Calculated properties

PbI2, sheet; DFT-LDA; valence band maximum below the vacuum level 6.68 eV
NbZr₂S₆ (P3̄m1, trigonal), pressure: 3 GPa; r²SCAN+rVV10; mean atomic volume 20.3 Å³/atom
In3GaAs4 (P-43m); SevenNet-0 (machine-learned potential); mean atomic volume 28.1 Å³/atom
KNa₂AgO₂ (I4mm, tetragonal); DFT (PBEsol); wavenumber of the lowest-lying optical phonon at the Brillouin zone centre (negative if imaginary) 85.02 1/cm